Calculations on 1L PbGeSSe (SnS-type, top Ge/Se, bottom Pb/S) (uniform polarization reversal at fixed lattice, at the transition state) with r²SCAN+rVV10 (remark: not checked against measurements) yield a Pb-Se distance for Pb with 5 neighbors of 2.74 Å, a minimum bond length d(Pb–S) for Pb in 5-fold coordination of 2.89 Å, a d_max(Pb–S) for 5-coordinated Pb of 3.04 Å, a Ge-S distance for Ge with 5 neighbors of 2.37 Å, a minimum bond length d(Ge–Se) for Ge in 5-fold coordination of 2.73 Å and a d_max(Ge–Se) for 5-coordinated Ge of 3.20 Å.